Task: estimate the DFT (PBE) result for a neutral N monovacancy (site 4 of 4) in InSc$_7$N$_8$ (Cmmm, orthorhombic) (32-atom cell).
Answer: mean radial shift ⟨Δr⟩ of the defect's first neighbours (negative if inward) 0.076 Å and maximum atomic displacement in the host lattice 0.109 Å

Task: estimate the DFT (PBEsol) result for a neutral Pt monovacancy in PtZrSi$_2$ (Pmc2$_1$, orthorhombic) (32-atom cell).
Answer: mean radial shift ⟨Δr⟩ of the defect's first neighbours (negative if inward) -0.051 Å and maximum atomic displacement in the host lattice 0.145 Å